DFT results

| Formula | Case | Method | Average transverse effective charge Z*T of Sr [e] | Average transverse effective charge Z*T of Zr [e] | Average transverse effective charge Z*T of Hf [e] | Average transverse effective charge Z*T of O [e] |
|---|---|---|---|---|---|---|
| Sr-doped m-Hf₀.₂₅Zr₀.₇₅O₂ (P21/c), 6.25 cat% Sr, with 3.12% compensating O vacancies | fully relaxed, single Zr₂₃Hf₇Sr₂O₆₂ SQS | r2SCAN+rVV10 | 2.68 | 5.20 | 5.20 | -2.60 |